Computed values

Calculations on the (100) surface of Mg2IrSi2 (space group P4/mbm) (6.2 Å film) with HSE06 yield a density of states within about 0.2 eV of the Fermi level of 0.363 states/eV per atom. Calculations on CoNiCu2(11-20) (space group P3m1) (7.4 Å thick film) with HSE06 yield a density of states within about 0.2 eV of the Fermi level of 0.237 states/eV per atom, a spin polarisation near the Fermi level of 5.23 % and a largest spin moment on one atom of 2.275 μB. Calculations on Ti3WAl2C2(11-20) (space group P3m1) (4.5 Å thick film) with r²SCAN+SOC yield a density of states within about 0.2 eV of the Fermi level of 0.650 states/eV per atom. Calculations on the (100) surface of TaW5 (space group C2/m) (19.0 Å film) with r2SCAN yield a density of states within about 0.2 eV of the Fermi level of 0.521 states/eV per atom. With optB88-vdW, we obtain for HfMo2Ga2(101) (space group P4/mbm) (10.6 Å thick film) a density of states within about 0.2 eV of the Fermi level of 0.584 states/eV per atom. With r2SCAN, we obtain for W6Mo (space group C2/m) a density of states within about 0.2 eV of the Fermi level of 0.418 states/eV per atom. Calculations on LaRuIrB2 (space group I-4m2) with LDA yield a density of states within about 0.2 eV of the Fermi level of 0.267 states/eV per atom. Calculations on Sr2InSn(110) (space group Fm-3m) (8.5 Å thick film) with mBEEF yield a density of states within about 0.2 eV of the Fermi level of 0.619 states/eV per atom. With r2SCAN, we obtain for the (100) surface of ScZr2Au6 (space group C2/m) (6.5 Å film) a density of states within about 0.2 eV of the Fermi level of 0.647 states/eV per atom. Calculations on a slab cut parallel to the (100) plane of Ta3W2Mo (approximately 8 Å thick, indexed in the ordered unit cell, with Co on the outermost W sites) with HSE06 yield a density of states within about 0.2 eV of the Fermi level of 0.516 states/eV per atom, a spin polarisation near the Fermi level of -10.49 % and a largest spin moment on one atom of 1.938 μB. Calculations on LaNiGe3 (space group I4mm) with LDA yield a density of states within about 0.2 eV of the Fermi level of 0.251 states/eV per atom. With PBEsol, we obtain for Sr2PtSn6(10-10) (space group P-3m1) (11.6 Å thick film) (remark: doubtful) a density of states within about 0.2 eV of the Fermi level of 0.403 states/eV per atom.